Computed values

| Crystal | Case | Method | Remark | Result |
|---|---|---|---|---|
| amorphous 1:3:2 indium-gallium-zinc oxide | O atom (bonded to 1 In and 2 Zn; 3.84 Å from the defect) at interstitial H (charge -1; as a hydroxyl; nearest metals Zn at 2.4 Å, Zn at 2.5 Å, Ga at 2.5 Å, Zn at 2.8 Å and In at 3.1 Å) | LAK on r²SCAN geometries | such values missed their lab check; a learned potential made the glass; metals trap two of the electrons, and in HSE06 such forms are almost never as stable as charge +1; includes a lasting rearrangement of the glass | ¹⁷O C_Q 5.06 MHz |
| amorphous 1:3:6 indium-gallium-zinc oxide | O atom (bonded to 1 Ga and 3 Zn; 3.80 Å from the defect) at interstitial H (charge +1; as a hydroxyl; nearest metals Zn at 2.4 Å, Zn at 2.5 Å, Zn at 2.6 Å, Zn at 2.8 Å and Zn at 2.9 Å) | r2SCAN | not checked against measurements; a learned potential made the glass; includes a lasting rearrangement of the glass; without the cell's charged background, about 0.2 eV higher per unit of positive charge; with the core hole its sign may differ | initial-state ΔBE(O 1s) vs. the O mean in the defect-free film 0.40 eV; initial-state ΔBE(O 1s) vs. the same atom without the defect -0.01 eV |